| Crystal | Symmetry | System | Functional | Remark | Result |
|---|---|---|---|---|---|
| orthorhombic cesium gold iodide Cs₃Au₂I | Immm, orthorhombic | in the Cs₃Au₂Br lattice | MACE-MPA-0+D3(BJ) (machine-learned potential) | - | lowest optical phonon at the zone centre (negative if imaginary) 18.48 cm⁻¹ |
| MgPd5 | Cmmm | at 4.5 GPa | DFT (PBEsol) | - | lowest optical phonon at the zone centre (negative if imaginary) 132.2 cm⁻¹ |
| tetragonal Pd₂PtSn intermetallic | P4/mmm, tetragonal | ε_biax = -4.5% in the (001) plane, all other strains zero | vdW-DF2 | - | lowest optical phonon at the zone centre (negative if imaginary) 82.77 cm⁻¹ |
| tetragonal HfZrMoAu intermetallic | P4mm, tetragonal | - | DFT (PBEsol) | - | lowest optical phonon at the zone centre (negative if imaginary) 90.00 cm⁻¹; resistivity from phonons at 300 K (in the basal plane) 26.87 μΩ cm; resistivity from phonons at 300 K (along c) 21.97 μΩ cm; electron-phonon coupling constant λ 0.527; electrons' mean free path at 300 K 4.839 nm |
| tetragonal AlB₄N₅ | I-4m2, tetragonal | pressurized to 2.5 GPa | DFT (PBEsol) | - | lowest optical phonon at the zone centre (negative if imaginary) 243.1 cm⁻¹; mean lattice thermal conductivity at 300 K 253.6 W/(m K); lattice thermal conductivity across the c axis at 300 K 311.4 W/(m K); mean lattice thermal conductivity at 300 K with a single isotope of each element 294.2 W/(m K) |
| AlZrZn2 | P4/mmm | - | PET-MAD-S 1.6 (machine-learned potential) | doubtful: it relaxed to a cell whose proportions differ from the given one's by over 8% | lowest optical phonon at the zone centre (negative if imaginary) 138.9 cm⁻¹ |
| ReMoB2 | Amm2 | - | HSE06 hybrid DFT | - | lowest optical phonon at the zone centre (negative if imaginary) 145.2 cm⁻¹ |
| monoclinic potassium copper oxide K₅CuO₄ | C2/m, monoclinic | - | r2SCAN+D3(BJ) | - | lowest optical phonon at the zone centre (negative if imaginary) -47.69 cm⁻¹; mean electronic relative permittivity 3.397; long-wavelength refractive index (mean over directions) 1.843 |
| tetragonal Mg₃Cu₂In intermetallic | P4/mmm, tetragonal | ε_biax = +1.5% in the (001) plane, all other strains zero | r2SCAN meta-GGA | - | lowest optical phonon at the zone centre (negative if imaginary) 56.96 cm⁻¹ |
| LaScPt2 | Amm2 | - | r2SCAN meta-GGA | - | lowest optical phonon at the zone centre (negative if imaginary) 55.48 cm⁻¹ |
| tetragonal ZnZr₃Ti₂ intermetallic | P4/mmm, tetragonal | - | DFT (PBEsol) | - | lowest optical phonon at the zone centre (negative if imaginary) 75.99 cm⁻¹ |
| tetragonal strontium barium zinc nitride SrBaZnN₂ | I4mm, tetragonal | - | SevenNet-l3i5 (machine-learned potential) | - | lowest optical phonon at the zone centre (negative if imaginary) 61.87 cm⁻¹ |
| hexagonal yttrium disilicide | P6/mmm, hexagonal | uniaxial strain ∥ [1-100]: +1.2% | HISS | - | lowest optical phonon at the zone centre (negative if imaginary) 101.0 cm⁻¹ |
| BeMg3Se4 | R3m | - | PET-OMat-S (machine-learned potential) | - | lowest optical phonon at the zone centre (negative if imaginary) 38.24 cm⁻¹ |
| orthorhombic yttrium iridium silicide Y₂IrSi | Amm2, orthorhombic | +2% [001] uniaxial strain, lateral dimensions fixed | DFT (PBEsol) | - | lowest optical phonon at the zone centre (negative if imaginary) 91.92 cm⁻¹ |
| BaCdOSe | P63mc | +1.5% biaxial strain in the (0001) plane, other dimensions held | DFT-LDA | - | lowest optical phonon at the zone centre (negative if imaginary) 41.20 cm⁻¹; mean electronic relative permittivity 5.795; long-wavelength refractive index (mean over directions) 2.407; birefringence (extraordinary less ordinary index) -0.303 |
| orthorhombic WNi₂ intermetallic | Immm, orthorhombic | - | SevenNet-l3i5 (machine-learned potential) | - | lowest optical phonon at the zone centre (negative if imaginary) 105.4 cm⁻¹ |
| trigonal TaV₅ intermetallic | P-3m1, trigonal | - | DFT (PBEsol) | - | lowest optical phonon at the zone centre (negative if imaginary) 126.9 cm⁻¹ |
| B20 NiSi | P213 | +2.4% uniaxial strain along [001], other dimensions held | HSE06 hybrid DFT | - | lowest optical phonon at the zone centre (negative if imaginary) 75.73 cm⁻¹ |
| Mg2HfO4 | Imma | - | r2SCAN meta-GGA | - | lowest optical phonon at the zone centre (negative if imaginary) 80.65 cm⁻¹; mean lattice thermal conductivity at 300 K 15.93 W/(m K); mean lattice thermal conductivity at 300 K with a single isotope of each element 16.15 W/(m K) |
| tetragonal beryllium magnesium cadmium telluride BeMgCd₂Te₄ | P-42m, tetragonal | (001) in-plane biaxial strain of -1.6% | r2SCAN meta-GGA | - | lowest optical phonon at the zone centre (negative if imaginary) 38.08 cm⁻¹; mean electronic relative permittivity 6.716; long-wavelength refractive index (mean over directions) 2.591; birefringence (extraordinary less ordinary index) 0.056 |
| rhombohedral calcium manganese fluoride CaMnF₆ | R-3m, rhombohedral | - | r2SCAN meta-GGA | - | lowest optical phonon at the zone centre (negative if imaginary) -55.51 cm⁻¹ |
| cubic copper nitride | Pm-3m, cubic | ε_biax = +2.4% in the (110) plane, all other strains zero | HSE06 hybrid DFT | - | lowest optical phonon at the zone centre (negative if imaginary) 102.7 cm⁻¹ |
| tetragonal scandium silver silicide ScAg₂Si₂ | I4/mmm, tetragonal | in the EuAg₂Si₂ lattice | PET-OMat-S (machine-learned potential) | - | lowest optical phonon at the zone centre (negative if imaginary) 61.43 cm⁻¹ |
| ZrNiGe | P-62m | - | DFT (PBEsol) | - | lowest optical phonon at the zone centre (negative if imaginary) 83.03 cm⁻¹ |
| trigonal GeSn₆C | P3m1, trigonal | - | r2SCAN meta-GGA | - | lowest optical phonon at the zone centre (negative if imaginary) 30.11 cm⁻¹ |
| rhombohedral ordered Cd₀.₇₅Zn₀.₂₅Se₀.₂₅Te₀.₇₅ | R3m, rhombohedral | (10-10) in-plane biaxial strain of -1.5% | r2SCAN meta-GGA | - | lowest optical phonon at the zone centre (negative if imaginary) 22.45 cm⁻¹ |
| rhombohedral LuScB₂O₆ | R-3, rhombohedral | +1% [0001] uniaxial strain, lateral dimensions fixed | CAM-B3LYP | - | lowest optical phonon at the zone centre (negative if imaginary) 143.0 cm⁻¹ |
| cubic TiPdCoGa intermetallic | F-43m, cubic | - | HSE12s | - | lowest optical phonon at the zone centre (negative if imaginary) 171.9 cm⁻¹ |
| monoclinic magnesium scandium hafnium nitride MgSc₂HfN₄ | P2/m, monoclinic | +3% [100] uniaxial strain, lateral dimensions fixed | r2SCAN meta-GGA | - | lowest optical phonon at the zone centre (negative if imaginary) 104.2 cm⁻¹ |
| monoclinic ordered GaTe₀.₂₅Se₀.₂₅S₀.₅ | Cm, monoclinic | - | HSE06+D3(BJ) | - | lowest optical phonon at the zone centre (negative if imaginary) 60.20 cm⁻¹ |
| Ba2SrSO6 | Fm-3m | at 3 GPa | r2SCAN meta-GGA | - | lowest optical phonon at the zone centre (negative if imaginary) 121.3 cm⁻¹; mean electronic relative permittivity 3.859; long-wavelength refractive index (mean over directions) 1.964; birefringence (extraordinary less ordinary index) 0.000 |